{"formula": "subsurface interstitial H under the Si-terminated hexagonal MoSi2(10-11) surface", "case": "1.4 H atoms/nm², most stable site 2.15 to 4.3 Å deep", "xc": "r2SCAN+rVV10 on rescaled rev-vdW-DF2 geometries", "remark": "the same calculation in rev-vdW-DF2 missed its lab check on pure metals", "absorption energy per H atom with respect to H2 gas (negative when exothermic) [eV]": 1.02, "energy relative to the adsorbed state H* [eV]": 1.57}
{"formula": "Nb on Zr's site in amorphous Zr41Si11N48", "case": "mean over sites", "xc": "r2SCAN meta-GGA", "remark": "not checked against measurements; a learned potential made the glass; the electronic state varies in some hops; sites were chosen for an easy hop of the host's atom", "Ea(vacancy hop) − Ea(Zr self-hop), from barrier difference minus vacancy binding [eV]": -0.03}